GGA-PBEsol run on Rb2GeBr3Cl2I in Cm finished: mean distance between the rubidium site and the 12 closest atoms = 3.712 angstrom